Calculated properties

a-SiO$_2$ surface at a coverage of 4.1 OH/nm², band of the O-C stretch of CH3 bonded to O (mixed with the bend of OH bonded to Si; the highest in wavenumber of 3 such; one mode per cell) at the reacting site before the step O-H* + O-Hf(OMe)3* → (O)2Hf(OMe)2* + MeOH (earlier: Hf(OMe)4 monomer binds at O-H and loses OMe as MeOH), 1.5 nm² supercell; rev-vdW-DF2 (remark: one small patch, and a learned potential made the glass); average length of the bonds undergoing the stretching vibration: 1.406 angstrom
monoclinic HfO$_2$ [P2$_1$/c, #14], C dopant on an O site adjacent to a S dopant on an O site (C$_{\mathrm{O}}$–S$_{\mathrm{O}}$), charge +1, spin 1/2, on the O site with 3 Hf at a mean 2.08 Å and the O site with 3 Hf at a mean 2.08 Å, about C1 symmetry, nucleus: Hf with 6 O at 2.04 to 2.23 Å and 1 C at 2.37 Å, 2.37 Å from the atom with the most spin; HSE (remark: the isotropic part lacks core polarization); Hf-177 isotropic HFCC: 65.7 MHz; ¹⁷⁷Hf anisotropic hyperfine parameter b (A∥ = a + 2b): 7.59 MHz
Si(111), with one Cl on each top Si atom, band of the Si-Cl stretch of Cl bonded to Si (one mode per cell), 1.2 nm² cell; rev-vdW-DF2; average length of the bonds undergoing the stretching vibration: 2.077 angstrom
amorphous Si3N4 with 4.3 NH2 and 4.3 NH per nm², etch step (*N)3Si(NH2) + HF(g) + HF(g) → (*N)3SiF + HF(g) + NH3(g) (HF replacing NH2, with a second HF as the proton's relay), at one SiN₄ unit with initial-state Si–N distances of 1.73, 1.73, 1.79 and 1.79 Å, lateral cell area 1.16 nm²; ωB97M-V//r2SCAN+rVV10 (remark: r2SCAN+rVV10 missed its lab check on barriers; a higher saddle may lie on the way; its edge-sharing tetrahedra may be unusually reactive; one patch of a glass that a learned potential made; one site of one small amorphous model; the saddle covers only a later part of the step; the saddle covers only part of the step; the surface is metastable, as it has a lower form); reverse barrier from the adsorbed products: 1.02 eV